Simulation summary

crystal & symmetry & system & theory & average DOS within approximately ±0.4 eV of the Fermi level [states/eV per atom] \\
\hline
CsW3O9 & P6/mmm & +0.5% uniaxial strain along [0001] & DFT (PBE) & 0.122 \\